DFT results

Hf3Zr2WN6 (P3m1) by LDA (remark: doubtful: it includes the strain energy of another functional's geometry) -> ΔH_f -1.8 eV per atom
GeBi2Te4 (I-4m2) by GAM -> ΔH_f 0.0 eV per atom [experimental value: GeBi2Te4 (R-3m): formation enthalpy = -114 kJ/mol]
HgTi2C (R-3m) by RPA@PBEsol (remark: doubtful: it includes the strain energy of another functional's geometry) -> ΔH_f -0.7 eV per atom
Ga6Al2P5Sb3 (R3m) by PBEsol -> ΔH_f -0.2 eV per atom